DFT results

Within DFT (PBEsol), a (010)-oriented surface of orthorhombic Ag2SbS3 (space group Imm2) (d_slab = 11.8 Å) (remark: doubtful: the cell's symmetry or starting geometry may have kept it from a lower structure) is found to have a density of states within about 0.2 eV of the Fermi energy of 0.258 states/eV per atom.
Within DFT (PBEsol), a (101)-oriented surface of tetragonal ordered LaGa0.8Al0.2 (space group P4/mmm) (d_slab = 14.6 Å) is found to have a density of states within about 0.2 eV of the Fermi energy of 0.722 states/eV per atom.
A (110) thin film of Ca2Sn2AsP (~12 Å thick, outermost Ca replaced by Sr) was studied in DFT (PBEsol), where its density of states within about 0.2 eV of the Fermi energy equals 0.287 states/eV per atom.
Within DFT (PBEsol), the (010) surface of ZrTiSiGe (space group Pm) (9.2 Å film) is found to have a density of states within about 0.2 eV of the Fermi energy of 0.421 states/eV per atom.